Simulation summary

orthorhombic Mg<sub>2</sub>CdNi<sub>3</sub>Zn<sub>2</sub> [Immm] by r²SCAN+rVV10 => electronic DOS in a window of about ±0.2 eV centered on the Fermi energy 0.308 states/eV per atom
cubic MgSn<sub>3</sub> [Pm-3m] by vdW-DF-cx (remark: doubtful) => electronic DOS in a window of about ±0.2 eV centered on the Fermi energy 0.507 states/eV per atom, mean magnitude of the group velocity on the Fermi surface 7.969 10⁵ m/s
trigonal Ga<sub>3</sub>NAs<sub>2</sub> [P3m1], P = 1.5 GPa by LDA => electronic DOS in a window of about ±0.2 eV centered on the Fermi energy 0.093 states/eV per atom
BaLiCuSi [R3m] by r2SCAN => electronic DOS in a window of about ±0.2 eV centered on the Fermi energy 0.318 states/eV per atom, mean magnitude of the group velocity on the Fermi surface 4.937 10⁵ m/s, unscreened plasma energy averaged over polarisation directions 3.264 eV, in-plane Drude plasma frequency 3.677 eV, intraband plasma frequency ω<sub>p</sub> (E ∥ c) 2.216 eV, directionally averaged resistivity–mean free path product 25.63 10⁻¹⁶ Ω m²
orthorhombic NbPt<sub>2</sub>Cu [Pmmm], lattice parameters set to WPt<sub>2</sub>Cu values by EV93 => electronic DOS in a window of about ±0.2 eV centered on the Fermi energy 0.537 states/eV per atom, mean magnitude of the group velocity on the Fermi surface 5.640 10⁵ m/s
rock-salt ScSe [Fm-3m], -2% biaxial strain in the (001) plane by PBEsol => electronic DOS in a window of about ±0.2 eV centered on the Fermi energy 0.560 states/eV per atom, mean magnitude of the group velocity on the Fermi surface 6.897 10⁵ m/s, energy difference ΔE with respect to the unstrained lattice 13.14 meV atom⁻¹, average in-plane normal stress (+ tensile, − compressive) -5.655 GPa
tetragonal Nb<sub>3</sub>W<sub>2</sub>Al [P4/mmm] by PBEsol => electronic DOS in a window of about ±0.2 eV centered on the Fermi energy 0.593 states/eV per atom, G<sub>VRH</sub> 85.27 GPa, isotropic Young's modulus in the Voigt–Reuss–Hill (VRH) scheme 224.9 GPa, elastic stiffness c11 341.6 GPa, elastic stiffness c12 155.4 GPa, elastic stiffness c13 142.7 GPa
monoclinic InGa<sub>2</sub>AlSb<sub>4</sub> [C2/m] by r2SCAN => electronic DOS in a window of about ±0.2 eV centered on the Fermi energy 0.469 states/eV per atom
tetragonal Pd<sub>2</sub>Cu [I4/mmm], lattice parameters set to Au<sub>2</sub>Cu values by HSE06 => electronic DOS in a window of about ±0.2 eV centered on the Fermi energy 0.656 states/eV per atom, mean magnitude of the group velocity on the Fermi surface 4.409 10⁵ m/s
rhombohedral FrPtF<sub>6</sub> [R-3m], +1% (0001) biaxial strain by HSE06 (remark: doubtful: the cell isn't fully relaxed) => electronic DOS in a window of about ±0.2 eV centered on the Fermi energy 0.658 states/eV per atom, energy difference ΔE with respect to the unstrained lattice -0.088 meV atom⁻¹, average in-plane normal stress (+ tensile, − compressive) 0.265 GPa
La4Hg3Zn [P4/mmm], at 8 GPa by r2SCAN => electronic DOS in a window of about ±0.2 eV centered on the Fermi energy 0.866 states/eV per atom
CaPtAuIn [R3m] by PBEsol => electronic DOS in a window of about ±0.2 eV centered on the Fermi energy 0.437 states/eV per atom, mean magnitude of the group velocity on the Fermi surface 7.746 10⁵ m/s, G<sub>VRH</sub> 26.99 GPa, isotropic Young's modulus in the Voigt–Reuss–Hill (VRH) scheme 69.96 GPa, elastic stiffness c11 154.2 GPa, elastic stiffness c12 92.83 GPa
orthorhombic MgScZnGa [Pmmm] by WC => electronic DOS in a window of about ±0.2 eV centered on the Fermi energy 0.371 states/eV per atom, mean magnitude of the group velocity on the Fermi surface 6.618 10⁵ m/s
Ti3ReNi2 [P4/mmm], +1.5% uniaxial strain along [100] by r²SCAN+rVV10 => electronic DOS in a window of about ±0.2 eV centered on the Fermi energy 1.028 states/eV per atom, energy difference ΔE with respect to the unstrained lattice 1.725 meV atom⁻¹, uniaxial normal stress (compression negative) 2.749 GPa
tetragonal Ir<sub>2</sub>RhCu [P4mm] by WC => electronic DOS in a window of about ±0.2 eV centered on the Fermi energy 0.737 states/eV per atom, mean magnitude of the group velocity on the Fermi surface 4.763 10⁵ m/s
tetragonal Zr<sub>2</sub>Cu<sub>2</sub>GeSiSb<sub>2</sub> [P-4m2], lattice parameters set to Zr<sub>2</sub>Cu<sub>2</sub>GeSiAs<sub>2</sub> values by r2SCAN => electronic DOS in a window of about ±0.2 eV centered on the Fermi energy 0.196 states/eV per atom
W3Mo5 [P4mm] by LDA (remark: doubtful) => electronic DOS in a window of about ±0.2 eV centered on the Fermi energy 0.531 states/eV per atom
tetragonal HfVGe [P4/nmm] by PBEsol => electronic DOS in a window of about ±0.2 eV centered on the Fermi energy 0.417 states/eV per atom, unscreened plasma energy averaged over polarisation directions 3.747 eV, in-plane Drude plasma frequency 4.190 eV, intraband plasma frequency ω<sub>p</sub> (E ∥ c) 2.649 eV, directionally averaged resistivity–mean free path product 16.86 10⁻¹⁶ Ω m², ρλ perpendicular to the c-axis 13.60 10⁻¹⁶ Ω m²
Si2CGe [P3m1] by HSEsol+SOC => electronic DOS in a window of about ±0.2 eV centered on the Fermi energy 0.149 states/eV per atom
orthorhombic Fe<sub>5</sub>Ga [Cmmm], +0.8% (001) biaxial strain by WC => electronic DOS in a window of about ±0.2 eV centered on the Fermi energy 0.861 states/eV per atom, spin polarisation near the Fermi level -16.56 %, highest spin moment of any atom 2.352 μB
tetragonal CaIr<sub>2</sub>SiGe [I4mm] by PBEsol => electronic DOS in a window of about ±0.2 eV centered on the Fermi energy 0.279 states/eV per atom, G<sub>VRH</sub> 85.25 GPa, isotropic Young's modulus in the Voigt–Reuss–Hill (VRH) scheme 213.6 GPa, elastic stiffness c11 273.9 GPa, elastic stiffness c12 108.6 GPa, elastic stiffness c13 79.69 GPa
trigonal Ta<sub>2</sub>HfSiC<sub>4</sub> [P3m1] by SCAN => electronic DOS in a window of about ±0.2 eV centered on the Fermi energy 0.329 states/eV per atom
HfRePtSe6 [P3m1] by WC => electronic DOS in a window of about ±0.2 eV centered on the Fermi energy 0.377 states/eV per atom, spin polarisation near the Fermi level 58.18 %, highest spin moment of any atom 0.743 μB
hexagonal Lu<sub>2</sub>Sn [P6<sub>3</sub>/mmc] by optB88-vdW => electronic DOS in a window of about ±0.2 eV centered on the Fermi energy 1.278 states/eV per atom
tetragonal BaSrCa<sub>2</sub>Li [P4/mmm] by HSE06 => electronic DOS in a window of about ±0.2 eV centered on the Fermi energy 1.139 states/eV per atom
tetragonal BaSn<sub>3</sub>Pd [I4mm] by LDA => electronic DOS in a window of about ±0.2 eV centered on the Fermi energy 0.355 states/eV per atom
orthorhombic MnCo [Pmma], +1% equibiaxial strain in (001), other strain components zero by HSEsol => electronic DOS in a window of about ±0.2 eV centered on the Fermi energy 0.428 states/eV per atom, mean magnitude of the group velocity on the Fermi surface 5.728 10⁵ m/s, energy difference ΔE with respect to the unstrained lattice 5.123 meV atom⁻¹, average in-plane normal stress (+ tensile, − compressive) 8.214 GPa
rhombohedral In<sub>3</sub>GaN<sub>3</sub>Sb [R3m] by r²SCAN+SOC => electronic DOS in a window of about ±0.2 eV centered on the Fermi energy 0.122 states/eV per atom
hexagonal ordered In<sub>0.5</sub>Ga<sub>0.5</sub> [P-6m2] by v2-sregTM => electronic DOS in a window of about ±0.2 eV centered on the Fermi energy 0.452 states/eV per atom, mean magnitude of the group velocity on the Fermi surface 13.40 10⁵ m/s
orthorhombic AuAs [Cmcm] by r2SCAN => electronic DOS in a window of about ±0.2 eV centered on the Fermi energy 0.338 states/eV per atom, mean magnitude of the group velocity on the Fermi surface 6.766 10⁵ m/s
Ta2NbWRu2 [Cmmm], +3% uniaxial strain along [001], other dimensions held by optB88-vdW => electronic DOS in a window of about ±0.2 eV centered on the Fermi energy 0.712 states/eV per atom
tetragonal LaCuAl<sub>6</sub> [P4/mmm] by HSE06 => electronic DOS in a window of about ±0.2 eV centered on the Fermi energy 0.220 states/eV per atom